formula; space group; method; enthalpy of formation [eV per atom]
LuGaZrSn₄O₁₃; C2/m, no. 12; HSE06 hybrid DFT; -2.21
Pd₇BiAs₂; I4/mmm, no. 139; r2SCAN meta-GGA; -0.34
NbNi₂Pd; P2₁/m, no. 11; r2SCAN meta-GGA; -0.28
M-type GdTaO₄; -; r2SCAN meta-GGA; -3.51
NaAlP₂S₆; C2, no. 5; r2SCAN+rVV10; -0.76
MgTi₂N₂; P4/nmm, no. 129; r2SCAN meta-GGA; -1.46
La₂Be₂₉Si₄; P321, no. 150; r2SCAN meta-GGA; -0.09
La₅Al₃Ti₃O₁₈; P1̄, no. 2; HSE06 hybrid DFT; -3.42